First-principles data

At the HSE06 ΔSCF on r2SCAN+rVV10 geometries level, an N atom (in a molecule with no bond to the surface; bonded to C and W; one of 2 alike) of intact adsorbed W(NtBu)2(NMe2)2 on β-Si₃N₄(0001) surface with 6.0 NH₂ and 6.0 NH groups per nm² (coverage 0.67 per nm²) (remark: not checked against measurements) shows a core-level N 1s binding-energy shift (relative to N bonded to C and W in gaseous W(NtBu)2(NMe2)2) of -0.72 eV.